DFT results

reaction NiCp2(g) + 4 SiH3Cl(g) → NiSi2(s) + 2 CpH(g) + 2 SiCl2(g) + 5 H2(g) by RPBE//rev-vdW-DF2 (remark: this method missed its lab check, putting depositions too far uphill) => electronic reaction energy ΔE_r 0.66 eV, reaction Gibbs energy at 200 °C with all gaseous species at partial pressures of 1 bar -1.77 eV, reaction Gibbs energy at 300 °C with all gaseous species at partial pressures of 1 bar -2.24 eV, reaction Gibbs energy at 400 °C with all gaseous species at partial pressures of 1 bar -2.71 eV
reaction 5 Al(C2H5)3(g) + TaI5(g) → Ta(s) + 5 Al(C2H5)2I(g) + 5/2 C2H4(g) + 5/2 C2H6(g) by r2SCAN+rVV10//rev-vdW-DF2 (remark: this method missed its lab check, putting depositions too far uphill) => electronic reaction energy ΔE_r -1.81 eV, reaction Gibbs energy at 200 °C with all gaseous species at partial pressures of 1 bar -4.60 eV, reaction Gibbs energy at 300 °C with all gaseous species at partial pressures of 1 bar -5.16 eV, reaction Gibbs energy at 400 °C with all gaseous species at partial pressures of 1 bar -5.70 eV
reaction 6 Al(CH3CH(CH2)CH3)3(g) + 1/2 [ScBr3]2(g) → Al3Sc(s) + 3 Al(CH3CH(CH2)CH3)2Br(g) + 12 CH3C(CH2)CH3(g) + 6 H2(g) by rev-vdW-DF2 (remark: this method missed its lab check, putting depositions too far uphill) => electronic reaction energy ΔE_r 8.14 eV, reaction Gibbs energy at 200 °C with all gaseous species at partial pressures of 1 bar -3.80 eV, reaction Gibbs energy at 300 °C with all gaseous species at partial pressures of 1 bar -5.92 eV, reaction Gibbs energy at 400 °C with all gaseous species at partial pressures of 1 bar -8.06 eV
reaction RhF6(g) + 5/2 SiH2Cl2(g) → RhSi(s) + 3/2 SiF4(g) + 5 HCl(g) by RPBE//rev-vdW-DF2 (remark: this method missed its lab check, putting depositions too far uphill) => electronic reaction energy ΔE_r -12.33 eV, reaction Gibbs energy at 200 °C with all gaseous species at partial pressures of 1 bar -14.06 eV, reaction Gibbs energy at 300 °C with all gaseous species at partial pressures of 1 bar -14.40 eV, reaction Gibbs energy at 400 °C with all gaseous species at partial pressures of 1 bar -14.75 eV